At the DFT-PBEsol level, Sc₃Ru₂Au in No. 123 shows a lowest optical phonon at the zone centre (negative if imaginary) of 80.57 cm⁻¹.
According to DFT-PBEsol, Nb₂MoZn in No. 123 has a lowest optical phonon at the zone centre (negative if imaginary) of 138.5 cm⁻¹.
According to PET-OMat-S (machine-learned potential), Ti2TaRu6Al3 in P-3m1 has a lowest optical phonon at the zone centre (negative if imaginary) of 86.92 cm⁻¹.
According to DFT-PBEsol, Cs₂NiCl₅ in No. 107 has a lowest optical phonon at the zone centre (negative if imaginary) of 40.25 cm⁻¹.